## CsCl-type NiAl bicrystal with Si-for-Al substitution at its Σ5 (210)[001] symmetric tilt boundary, 1.36 solute atoms per nm²
RPBE results
remark: not checked against measurements
most-stable-site segregation energy, bulk NiAl same-site reference, negative when bound: -0.24 eV